Compound	Case	Method	Remark	Thermochemical threshold at 0 K [eV]
electron-induced heterolytic cleavage WFCl₅ → WFCl₄⁺ + Cl⁻ in the gas phase	-	PBE0-D3(BJ)//ωB97X-D3(BJ)	not checked against measurements	7.35
gas-phase dissociative ionization e⁻ + tBuCHO → tBu + HCO⁺ + 2 e⁻	parent molecule: 2,2-dimethylpropanal	ωB97M-V//ωB97X-D3(BJ)	-	11.59
gas-phase dissociative ionization e⁻ + MoOCl(OEt) → MoO(OEt)⁺ + Cl + 2 e⁻	-	CCSD(T)//ωB97X-D3(BJ)	not checked against measurements; some of this molecule's thresholds have a large triples correction	11.91
gas-phase dissociative ionization e⁻ + Ga(MeCp)Me → Ga(MeCp)⁺ + CH3 + 2 e⁻	-	r2SCAN-D4//ωB97X-D3(BJ)	not checked against measurements	8.16